compound & system & method & average O-Zr bond length to the surface before the kick [angstrom] & net Bader charge of the kicked oxygen atom prior to recoil [e] & pre-recoil average Bader net charge of the zirconium atoms bonded to it [e] \\
\hline
bare monoclinic ZrO2(-111) & recoil ejection of O from the surface, kick 25° from the outward normal at a random open azimuth to the O atom, which has 2 O-Zr bonds to the surface and is outermost, 1.33 nm² cell at 0 K & DFT-r2SCAN & 1.98 & -1.20 & 2.62 \\